trigonal ordered TiMoSe2.5Te1.5 in No. 156, (0001) in-plane biaxial strain of +1% by rVV10 => theoretical electronic band gap 0.00 eV
tetragonal ordered ZnS0.25Se0.5Te0.25 in No. 121 by BEEF-vdW => Debye temperature derived from elastic moduli 265.5 K
triclinic In6SSe2Te3 in No. 1 by r²SCAN+D3(BJ) => average distance d_avg from S to the 3 nearest atoms 2.584 Å
hexagonal Ag6AlCd in No. 187 by MACE-MPA-0 (machine-learned potential) => volume per atom 18.0 Å³ per atom
chalcopyrite CdSb2Si by r²SCAN => mass per unit volume 5.255 g/cm^3, avg. NN distance rNN 2.652 Å, unit-cell edge length a 6.347 Å, cell length c 12.05 Å, average Sb-site bond length (4 nearest neighbors) 2.707 Å
monoclinic AsNaO6Ti2 in No. 12 by HSE => formation enthalpy -2.34 eV atom⁻¹
β-BaO8P2Zr by r²SCAN => lowest zone-center optical phonon frequency (negative if imaginary) -60.47 cm-1
Sc6AlSn in P4/mmm by BEEF-vdW => volume per atom 22.2 Å³ per atom
AuRhO2 in P63/mmc by LDA (remark: without LO-TO splitting) => maximum zone-center phonon frequency (no LO-TO splitting) 663 cm-1
KRbLaYTeS3 in Pm by r²SCAN => average distance d_avg from Te to the 6 nearest atoms 3.279 Å, average distance d_avg from S to the 6 nearest atoms 3.131 Å
tetragonal Ga2MgSrZn in No. 119, (110) in-plane biaxial strain of -0.75% by GGA-PBEsol => density of states within about 0.2 eV of the Fermi energy 0.410 states/eV per atom, strain energy Es 0.840 meV/atom, average in-plane stress (tensile positive) -0.793 GPa
monoclinic S2Se3TeV3 in No. 8 by r²SCAN+D3(BJ) => average distance d_avg from V to the 6 nearest atoms 2.480 Å